First-principles data

When C8N4S3 (space group P2_1/c, monoclinic) is calculated with r2SCAN+rVV10, the hole mass (at 5° from the normal to the ab plane) is 2.4 m_e, the hole mass (at 5° from a) is 3.4 m_e and the hole mass (along b) is 3.7 m_e. When the Ba-Sr-Pt compound Ba5SrPt4 (space group C2/m, monoclinic) is calculated with DFT-r2SCAN, the states at the Fermi level is 0.42 per eV per atom. When Ho2Zn(SO4)2(TeO3)2 (space group P-1) is calculated with DFT-r2SCAN, the bulk over shear modulus is 1.62, the longitudinal sound speed is 4.21 km/s, the transverse sound speed is 2.45 km/s, the mean sound speed is 2.71 km/s, the Debye temperature is 340 K and the minimum lattice thermal conductivity is 0.90 W/(m K). When the Hf-Zr-Al compound Hf3Zr3Al2 (space group R32, rhombohedral) is calculated with DFT-r2SCAN, the shear modulus is 57.8 GPa, the Young's modulus is 147 GPa, the Poisson ratio is 0.27, the density is 8.58 g/cm³, the hydrostatic bulk modulus is 105 GPa and the universal anisotropy index is 0.19. We ran DFT-r2SCAN on VCrAlC (space group P-3m1) and found that its resistivity times mean free path along worst axis is 65.5 ×10⁻¹⁶ Ω m². We ran r2SCAN+U on iron indium oxide (FeIn2O4) (space group I4_1/amd, tetragonal) and found that its mean Bader charge (Fe) is 1.45 e, its mean Bader charge (In) is 1.92 e and its mean Bader charge (O) is -1.32 e. We ran DFT-r2SCAN on praseodymium thorium sulfide (Pr2ThS5) (space group Pnma, orthorhombic) and found that its volume is 24.0 Å³ per atom. We ran DFT-r2SCAN on Mg3MnCo2 (space group Fd-3m) and found that its field gradient Vzz (Mg) is -1.45 ×10²¹ V/m², its field gradient's asymmetry (Mg) is 0.95, its quadrupole coupling size (Mg) is 7.00 MHz, its highest NQR line (Mg) is 1.87 MHz, its field gradient Vzz (Mn) is -3.69 ×10²¹ V/m² and its field gradient's asymmetry (Mn) is 0.03. We ran DFT-r2SCAN on potassium actinium rhodium oxide (KAcRhO3) (space group C2/m, monoclinic) and found that its energy of formation is -2.13 eV per atom. When Ta2AuC (space group R-3m) is calculated with DFT-r2SCAN, the reflectance (450 nm) is 44 %, the reflectance (550 nm) is 51 %, the reflectance (633 nm) is 55 % and the reflectance (650 nm) is 55 %. We ran r2SCAN+U on Ni2NbBO6 (space group Pnma, orthorhombic) and found that its electron density of states mass is 12 m_e, its effective density of conduction states at 300 K is 1.1e+21 per cm³, its distance to the next conduction band of its spin is 0.00 eV, its hole mass is 4.6 m_e, its hole density of states mass is 6.0 m_e and its effective density of valence states at 300 K is 3.7e+20 per cm³. When the Mg-Ag-Zn compound MgAg7Zn5 (space group Imm2, orthorhombic) is calculated with DFT-r2SCAN, the volume is 16.6 Å³ per atom. We ran r2SCAN+rVV10 on PaCBr (space group C2/m, monoclinic) and found that its net moment is 0.00 μB per atom. When cesium lanthanum cerium selenide (Cs4LaCe3Se8) (space group R-3m, rhombohedral) is calculated with r2SCAN+rVV10, the electrons per atom (filled shells, Cs 5p) is 6.0, the band centre from the valence band top (filled shells, Cs 5p) is -9.38 eV, the electrons per atom (filled shells, La 5d) is 1.7, the electrons per atom (filled shells, La 4f) is 0.2, the band centre from the valence band top (filled shells, La 4f) is -2.04 eV and the electrons per atom (filled shells, Ce 5d) is 1.7. We ran DFT-HSE06 on strontium magnesium iodide (SrMg2I6) (space group C2/m, monoclinic) and found that its calculated least direct gap is 4.32 eV, its calculated band gap with spin-orbit coupling is 3.97 eV and its calculated least direct gap with spin-orbit coupling is 3.97 eV. We ran DFT-r2SCAN on K2Pt(CN)4Cl2 (space group P2_1/c, monoclinic) and found that its bulk over shear modulus is 1.91, its longitudinal sound speed is 2.91 km/s, its transverse sound speed is 1.62 km/s, its mean sound speed is 1.80 km/s, its Debye temperature is 197 K and its minimum lattice thermal conductivity is 0.46 W/(m K). We ran DFT-r2SCAN on Ta4MnCo (space group I422) and found that its mean spins with what they induce (Mn) is 1.56 μB and its mean spins with what they induce (Co) is 0.34 μB. When W3Ir5 (space group Cmmm) is calculated with DFT-r2SCAN, the states at Fermi level with spin-orbit coupling is 0.57 per eV per atom and the cohesive energy with spin-orbit coupling is 7.10 eV/atom. When rubidium promethium erbium sulfide (Rb3PmEr2S6) (space group C2/m, monoclinic) is calculated with r2SCAN+rVV10, the electron mass (along b) is 0.49 m_e, the electron mass (along a) is 0.49 m_e and the electron mass (normal to the ab plane) is 0.68 m_e. When barium cobalt ruthenium oxide (Ba3Co2RuO9) (space group Cm, monoclinic) is calculated with r2SCAN+U, the bulk over shear modulus is 1.96, the longitudinal sound speed is 5.43 km/s, the transverse sound speed is 2.99 km/s, the mean sound speed is 3.33 km/s, the Debye temperature is 420 K and the minimum lattice thermal conductivity is 1.1 W/(m K). We ran r2SCAN+rVV10 on rubidium terbium actinium selenide (Rb3TbAc2Se6) (space group C2/m, monoclinic) and found that its mean electron mass is 0.56 electron masses. We ran DFT-r2SCAN on potassium copper hydride (K3CuH4) (space group Pmmn, orthorhombic) and found that its distance to the next valence band is 0.00 eV. When the Sc-Ti-Al compound Sc4TiAl5 (space group P4/mmm, tetragonal) is calculated with DFT-r2SCAN, the plasma frequency is 2.79 eV, the rms Fermi velocity is 3.98 ×10⁵ m/s, the resistivity times mean free path is 26.7 ×10⁻¹⁶ Ω m², the lowest plasma frequency is 2.35 eV, the highest plasma frequency is 2.99 eV and the resistivity times mean free path along best axis is 23.6 ×10⁻¹⁶ Ω m². When the La-Mg-Au-Sn compound LaMg2AuSn (space group I4mm, tetragonal) is calculated with DFT-r2SCAN, the elastic constant (C11) is 106 GPa, the elastic constant (C12) is 34.6 GPa, the elastic constant (C13) is 49.0 GPa, the elastic constant (C33) is 97.1 GPa, the elastic constant (C44) is 26.6 GPa and the elastic constant (C66) is 39.6 GPa.